First-principles data

rock-salt NaCl (Fm-3m) by r²SCAN0 => electronic permittivity 2.34 [expt.: electronic permittivity 2.25 (NaCl structure, square of refractive index)]
alpha-gallium mononitride by LDA => electronic permittivity 5.69 [expt.: electronic permittivity 5.35 (hexagonal, 298 K)]